Calculated properties

With MACE-MPA-0+D3(BJ) (machine-learned potential), we obtain for CuNbO3 in C2/m, #12 (remark: without LO-TO splitting) a highest optical phonon frequency at Γ of 855 1/cm. With optB86b-vdW, we obtain for FeNi2S4 in C2/m, #12 (in the FeNi2Se4 lattice) a density of states within about 0.2 eV of the Fermi energy of 0.745 states/eV per atom, a spin polarization near the Fermi level of -33.62 % and a maximum local spin moment of 2.963 μ_B. Calculations on Sc3VO4Br4 in Fmm2 (at 6 GPa) with r2SCAN+D3(BJ)-ATM yield a maximum local spin moment of 1.613 μ_B. With PBEsol, we obtain for MoCr7 in I4/mmm, #139 (+1% (001) biaxial strain) a density of states within about 0.2 eV of the Fermi energy of 0.735 states/eV per atom, an E_strained − E_unstrained of 4.168 meV atom⁻¹ and an average in-plane stress (tensile positive) of 5.554 GPa. Calculations on MgTe in F-43m (+1.6% biaxial strain in the (001) plane) with optB88-vdW yield an E_strained − E_unstrained of 1.965 meV atom⁻¹ and an average in-plane stress (tensile positive) of 0.577 GPa. Calculations on MoSi2-type Zr2Pd in I4/mmm, #139 (+3% shear deformation between [110] and [001]) with EAM (force field) (remark: without LO-TO splitting) yield a highest optical phonon frequency at Γ of 185 1/cm. With PET-OMAD-S (machine-learned potential), we obtain for Ta3TiCN3 in Pm a mean atomic volume of 10.5 A^3/atom. Calculations on cadmium cyanamide (CdCN2) in R-3m, #166 (+1.2% shear deformation between [11-20] and [1-100]) with PBEsol yield an ε(0) of 11.7.